Calculated properties

Within ωB97M-V//ωB97X-D3(BJ), the gas-phase dissociation Ru(OMe)3⁺ → Ru(OMe)2 + OCH3⁺ (rearranged) (remark: not checked against measurements) is found to have a dissociation energy at 0 K of 2.17 eV.
the gas-phase dissociation BMe2(StBu)⁺ → BMe2 + StBu⁺ (rearranged) was studied in ωB97M-V//ωB97X-D3(BJ) (remark: not checked against measurements), where its dissociation energy at 0 K equals 2.29 eV.
Within ωB97M-V//ωB97X-D3(BJ), the gas-phase dissociation CoCp(CO)(N2)⁻ → CoCp(N2)⁻ + CO (remark: not checked against measurements; the double hybrid and the other functionals disagree; spin-contaminated; the ion is at best metastable) is found to have a dissociation energy at 0 K of 1.22 eV.
the gas-phase fragmentation reaction [WCl4(NH2)]⁺ → [NH2]⁺ + WCl4 was studied in ωB97M-V//ωB97X-D3(BJ) (remark: not checked against measurements), where its dissociation energy at 0 K equals 5.62 eV.
Within ωB97M-V//ωB97X-D3(BJ), the gas-phase dissociation P(tBu)⁺ (rearranged) → P⁺ + tBu (remark: not checked against measurements; unsure, as CCSD(T) disagrees) is found to have a dissociation energy at 0 K of 5.71 eV.
the W(NH2)⁻ + Cl dissociation channel of isolated WCl(NH2)⁻ was studied in ωB97M-V//ωB97X-D3(BJ) (remark: not checked against measurements), where its dissociation energy at 0 K equals 5.37 eV.
Within ωB97M-V//ωB97X-D3(BJ), the gas-phase dissociation Ir(acac)(cod)⁻ → Ir(cod) + acac⁻ (acac: acetylacetonato, cod: 1,5-cyclooctadiene) (remark: not checked against measurements) is found to have a dissociation energy at 0 K of 2.64 eV.
the gas-phase dissociation CMe4⁺ → CH2tBu⁺ (rearranged) + H (parent molecule: neopentane) was studied in ωB97M-V//ωB97X-D3(BJ) (remark: not checked against measurements), where its dissociation energy at 0 K equals 0.79 eV.
the fragmentation of gaseous GaF(NH2)⁺ to Ga(NH2)⁺ and a neutral F atom was studied in ωB97M-V//ωB97X-D3(BJ) (remark: not checked against measurements), where its dissociation energy at 0 K equals 4.08 eV.
the gas-phase dissociation ZnMe(SMe)⁺ → ZnMe + SMe⁺ was studied in ωB97M-V//ωB97X-D3(BJ) (remark: not checked against measurements), where its dissociation energy at 0 K equals 4.04 eV.
Within ωB97M-V//ωB97X-D3(BJ), the gas-phase dissociation AlH2(OEt)⁺ → AlH(OEt) + H⁺ (remark: not checked against measurements) is found to have a dissociation energy at 0 K of 7.53 eV.
the fragmentation of gaseous TaH3⁺ to TaH2⁺ and a neutral H atom was studied in ωB97M-V//ωB97X-D3(BJ) (remark: not checked against measurements), where its dissociation energy at 0 K equals 2.81 eV.
the gas-phase dissociation Rh(iPr-amd)(CO)2⁺ → Rh(CO)2 + iPr-amd⁺ (rearranged) (iPr-amd: N,N'-diisopropylacetamidinato) was studied in ωB97M-V//ωB97X-D3(BJ) (remark: not checked against measurements), where its dissociation energy at 0 K equals 2.43 eV.
the gas-phase dissociation B(allyl)Me2⁺ → BMe2 + allyl⁺ was studied in ωB97M-V//ωB97X-D3(BJ) (remark: not checked against measurements), where its dissociation energy at 0 K equals 3.19 eV.
the gas-phase dissociation CH2FCHF2⁻ (in loosely held pieces) → CHF2CH2⁻ (as loosely held pieces) + F (parent molecule: 1,1,2-trifluoroethane) was studied in ωB97M-V//ωB97X-D3(BJ) (remark: not checked against measurements; the ion is at best metastable), where its dissociation energy at 0 K equals 2.40 eV.
Within ωB97M-V//ωB97X-D3(BJ), the gas-phase dissociation Si(OMe)3(OEt)⁺ → Si(OMe)3 + OEt⁺ (rearranged) (remark: not checked against measurements) is found to have a dissociation energy at 0 K of 2.16 eV.
the fragmentation of gaseous GeF(NH2)⁺ to Ge(NH2)⁺ and a neutral F atom was studied in ωB97M-V//ωB97X-D3(BJ) (remark: not checked against measurements), where its dissociation energy at 0 K equals 2.65 eV.
the gas-phase dissociation GeCl2(NEtMe)⁻ → GeCl2 + NEtMe⁻ was studied in ωB97M-V//ωB97X-D3(BJ) (remark: not checked against measurements), where its dissociation energy at 0 K equals 3.64 eV.
Within ωB97M-V//ωB97X-D3(BJ), the ZrHF⁻ + F dissociation channel of isolated ZrHF2⁻ (remark: not checked against measurements) is found to have a dissociation energy at 0 K of 6.92 eV.
the gas-phase dissociation Ti(iPr)(OMe)3⁺ → Ti(iPr)(OMe)2 + OCH3⁺ (rearranged) was studied in ωB97M-V//ωB97X-D3(BJ) (remark: not checked against measurements), where its dissociation energy at 0 K equals 4.14 eV.
Within ωB97M-V//ωB97X-D3(BJ), the gas-phase dissociation CoClBr2⁺ (rearranged) → CoBr2⁺ + Cl (remark: not checked against measurements; unsure, as CCSD(T) disagrees; an electronic state is unsure; a ground state's spin is unsure) is found to have a dissociation energy at 0 K of 2.51 eV.
the gas-phase dissociation Ti(NH2)3(NMe2)⁻ → Ti(NH2)3⁻ + NMe2 was studied in ωB97M-V//ωB97X-D3(BJ) (remark: not checked against measurements; a ground state's spin is unsure; spin-contaminated), where its dissociation energy at 0 K equals 3.54 eV.
Within ωB97M-V//ωB97X-D3(BJ), the gas-phase dissociation WCl3Br⁻ → WCl3 + Br⁻ (remark: not checked against measurements) is found to have a dissociation energy at 0 K of 2.21 eV.
the gas-phase dissociation GeMe3(NMe2)⁺ → GeMe3 + NMe2⁺ was studied in ωB97M-V//ωB97X-D3(BJ) (remark: not checked against measurements; a ground state's spin is unsure; the ion is taken intact, though it has a lower isomer), where its dissociation energy at 0 K equals 4.83 eV.